Within GGA-PBEsol, Co (P6_3/mmc, hexagonal) (under uniaxial tension along [10-10], all other stress components relaxed) is found to have a distance between the Co-Co neighbours that the load stretches most (at 0% tensile strain) of 2.457 Å, a distance between the Co-Co neighbours that the load stretches most (at 1% tensile strain) of 2.473 Å, a distance between the Co-Co neighbours that the load stretches most (at 2.5% tensile strain) of 2.498 Å, a distance between the Co-Co neighbours that the load stretches most (at 5% tensile strain) of 2.541 Å, a distance between the Co-Co neighbours that the load stretches most (at 7.5% tensile strain) of 2.584 Å and a distance between the Co-Co neighbours that the load stretches most (at 10% tensile strain) of 2.629 Å.